Calculated properties

| crystal | symmetry | functional | result |
|---|---|---|---|
| HfSc2N2 | R-3m, No. 166 | r2SCAN meta-GGA | hyperbolic window width 0.00 eV; average interband ε₂ between 800 and 2500 nm 43 |
| Au4Cu | I4/mmm, No. 139 | r2SCAN meta-GGA | hyperbolic window width 0.00 eV |
| CaNi5P2 | Immm | r2SCAN meta-GGA | hyperbolic window width 0.00 eV |
| V2TaB4 | Immm, No. 71 | r2SCAN meta-GGA | hyperbolic window width 0.00 eV |
| Rh4TbB4 | P42/nmc, No. 137 | r2SCAN meta-GGA | hyperbolic window width 0.00 eV |
| L1₁-ordered CuPt | - | r2SCAN meta-GGA | hyperbolic window width 0.00 eV |
| NiPu | Cmcm, No. 63 | r2SCAN meta-GGA | hyperbolic window width 0.00 eV |
| Ni2YbSi2 | I4/mmm, No. 139 | r2SCAN meta-GGA | hyperbolic window width 0.00 eV |
| AlZn2Rh4Mg | P4/mmm, No. 123 | r2SCAN meta-GGA | hyperbolic window width 0.00 eV |
| Mo5Ge3C | P63/mcm, No. 193 | r2SCAN meta-GGA | hyperbolic window width 0.00 eV |
| Zn2Cu5Si | I4/mmm, No. 139 | r2SCAN meta-GGA | hyperbolic window width 0.00 eV |
| In4LaCa3 | R-3m, No. 166 | r2SCAN meta-GGA | hyperbolic window width 0.00 eV |
| Rh2YP | Cmcm, No. 63 | r2SCAN meta-GGA | hyperbolic window width 0.00 eV |
| Ni5SbP | P4/mmm, No. 123 | r2SCAN meta-GGA | hyperbolic window width 0.00 eV |
| MgZn2-type Re2Er | - | r2SCAN meta-GGA | hyperbolic window width 0.00 eV |
| Pd6B | Fddd, No. 70 | r2SCAN meta-GGA | hyperbolic window width 0.00 eV |